formula; theory; remark; E_segr vs the solute in its ground-state site in bulk Ru (<0 = bound) [eV]
F diffusion along the (11-21)[1-100] symmetric tilt grain boundary in hcp Ru; RPBE; the same calculation in r2SCAN missed its lab check; -1.06